First-principles data

Calculations on diffusion of the Co vacancy along the coincidence interface of B20 CoSi(001) with Ru(0001) (matched at 5:15 surface cells, rotated by 11.6°, Ru strained by 2.5% and -1.4%) with DFT-r2SCAN (remark: this method missed its lab check; an idealized interface; the host has moments that may be an artifact; not relaxed in its magnetic state; r2SCAN probably overstates its magnetism; the interface was relaxed in a higher electronic state) yield an E_seg relative to the same defect in bulk CoSi (negative = bound) of -0.66 eV.